Compound  Method  Adsorption energy of the last O atoms [eV]  Mean O adsorption energy [eV]
oxygen adlayer formed by exposing Mo(110) to 1000 langmuirs of O2 at 300 K  the mean of r²SCAN and BEEF-vdW  -3.22  -3.78